First-principles data

Q: What does HSE06 on r2SCAN geometries give for an O atom (bonded to 1 In and 3 Zn; 3.11 Å from the defect) at an O vacancy holding one H (charge -1; as H on metal; the missing O was bonded to 2 In and 2 Zn; nearest metals Zn at 2.1 Å, In at 2.2 Å, In at 2.3 Å, Zn at 2.3 Å and Ga at 3.4 Å) in InGaZnO4 (amorphous, low density, 5.24 g/cm³) (remark: such values missed their lab check; a learned potential made the glass; it may ionize in a larger cell; metals trap two of the electrons, and in HSE06 such forms are almost never as stable as charge +1)?
A: The quadrupole coupling C_Q of ¹⁷O is 2.27 MHz.